Calculated properties

A freestanding sheet of WNbTe4 (in-plane uniaxial ε = +0.5%, ⊥ shortest lattice translation) was studied in PET-OMAD-S (machine-learned potential), where its total energy per atom referenced to zero strain equals 0.175 meV/atom and its σ_2D (uniaxial, tensile positive) equals 0.301 N/m. Within r²SCAN+rVV10, Pt4ZrS7Se3 in P3m1 ((0001) biaxial strain, ε = +1.6%) is found to have a total energy per atom referenced to zero strain of 6.312 meV/atom, an average of the two in-plane principal stresses (tension taken as positive) of 3.143 GPa and a DOS within ~0.4 eV of E_F of 0.104 states/eV per atom. Within CHGNet 0.3.0 (machine-learned potential), NdRbS2 in R-3m (sheared by +4.5% between the [0001] and [11-20] axes) is found to have a total energy per atom referenced to zero strain of 2.277 meV/atom and a τ of 0.562 GPa. Sc3LaO6 in Imm2 (+1% (010) biaxial strain, out-of-plane dimension fixed) was studied in SevenNet-0+D3(BJ) (machine-learned potential), where its total energy per atom referenced to zero strain equals 3.187 meV/atom and its average of the two in-plane principal stresses (tension taken as positive) equals 3.990 GPa. Within r²SCAN, 87R-SiC in R3m (+1.6% biaxial strain in the (0001) plane) is found to have a total energy per atom referenced to zero strain of 9.920 meV/atom and an average of the two in-plane principal stresses (tension taken as positive) of 9.314 GPa. GaZn2Ca3 in P-3m1 ((10-10) biaxial strain, ε = +1%) was studied in MACE-MPA-0 (machine-learned potential), where its total energy per atom referenced to zero strain equals 1.093 meV/atom and its average of the two in-plane principal stresses (tension taken as positive) equals 0.692 GPa. MnNb5 in P4/mmm (+2% uniaxial deformation along [100]) was studied in PET-OMat-S (machine-learned potential), where its total energy per atom referenced to zero strain equals 3.611 meV/atom and its uniaxial normal stress (compression negative) equals 3.336 GPa. Ca3Ga2O6 in I4/mmm (-2% uniaxial strain along [100]) was studied in PET-OMat-S (machine-learned potential), where its total energy per atom referenced to zero strain equals 0.416 meV/atom and its uniaxial normal stress (compression negative) equals -0.533 GPa. Within SOGGA11, ScY2LaP4 in Imma ((001) biaxial strain, ε = -2.25%) is found to have a total energy per atom referenced to zero strain of 13.24 meV/atom and an average of the two in-plane principal stresses (tension taken as positive) of -3.961 GPa. NbCs3O4 in Imm2 ((001) biaxial strain, ε = -0.75%) was studied in r²SCAN, where its total energy per atom referenced to zero strain equals 0.598 meV/atom and its average of the two in-plane principal stresses (tension taken as positive) equals -0.357 GPa. Within EAM (force field), Ti2WMoCo8 in P3m1 (+5.4% shear strain between [0001] and [1-100]) is found to have a total energy per atom referenced to zero strain of 5.949 meV/atom and a τ of 2.714 GPa. Within PET-OMat-S (machine-learned potential), Co2AgNi5 in P2 (-0.75% biaxial strain in the (001) plane) is found to have a total energy per atom referenced to zero strain of 1.512 meV/atom and an average of the two in-plane principal stresses (tension taken as positive) of -2.824 GPa. Ta2NaKO6 in Amm2 ((100) biaxial strain, ε = -1.5%) was studied in SevenNet-0 (machine-learned potential), where its total energy per atom referenced to zero strain equals 8.579 meV/atom and its average of the two in-plane principal stresses (tension taken as positive) equals -7.412 GPa. Within SevenNet-0+D3(BJ) (machine-learned potential), W2MoS2Se2Te2 in P3m1 (-1.5% biaxial strain in the (0001) plane) is found to have a total energy per atom referenced to zero strain of 6.698 meV/atom and an average of the two in-plane principal stresses (tension taken as positive) of -3.539 GPa. Within MACE-MPA-0 (machine-learned potential), NiCo3Rh8Mo4 in Cm ((010) biaxial strain, ε = +2%) is found to have a total energy per atom referenced to zero strain of 16.38 meV/atom and an average of the two in-plane principal stresses (tension taken as positive) of 9.135 GPa. Within PBEsol, Hg6Mg2S5Se3 in P3m1 ((11-20) biaxial strain, ε = +2.4%) is found to have a total energy per atom referenced to zero strain of 6.464 meV/atom and an average of the two in-plane principal stresses (tension taken as positive) of 1.736 GPa.